Simulation summary

a film of orthorhombic Sr3Sn2O7 (001) on tetragonal CuInSe2 (103) was studied in r²SCAN+rVV10 with HSE06 band edges, where its ΔEv (film relative to the substrate) equals -2.36 eV and its ΔEc (film relative to the substrate) equals 1.03 eV. Within r²SCAN+rVV10 with HSE06 band edges, a film of hexagonal WSe2 (0001) on tetragonal BaTiO3 (100) is found to have a ΔEv (film relative to the substrate) of 1.96 eV and a ΔEc (film relative to the substrate) of 0.0929 eV. a film of cubic Si (100) on tetragonal SrO2 (001) was studied in r²SCAN+rVV10 with HSE06 band edges, where its ΔEv (film relative to the substrate) equals 0.490 eV and its ΔEc (film relative to the substrate) equals -3.10 eV. Within r²SCAN+rVV10 with HSE06 band edges, a film of cubic K2Pt (111) on cubic Si (100) is found to have a ΔEv (film relative to the substrate) of -0.929 eV and a ΔEc (film relative to the substrate) of -0.220 eV. Within r²SCAN+rVV10 with HSE06 band edges, a film of brownmillerite Ba2In2O5 (100) on rock-salt MgO (100) is found to have a ΔEv (film relative to the substrate) of 2.49 eV and a ΔEc (film relative to the substrate) of -2.03 eV. Within r²SCAN+rVV10 with HSE06 band edges, a film of hexagonal BN (0001) on tetragonal KInTe2 (100) is found to have a ΔEv (film relative to the substrate) of -0.884 eV and a ΔEc (film relative to the substrate) of 3.02 eV. P4/nmm LaSF(001) on Fd-3m Ge(100) was studied in r²SCAN+rVV10 with HSE06 band edges, where its ΔEv (film relative to the substrate) equals -2.65 eV and its ΔEc (film relative to the substrate) equals -0.972 eV. a film of cubic TiPtSn (100) on tetragonal CdSiAs2 (101) was studied in r²SCAN+rVV10 with HSE06 band edges, where its ΔEv (film relative to the substrate) equals 0.0444 eV and its ΔEc (film relative to the substrate) equals -0.204 eV.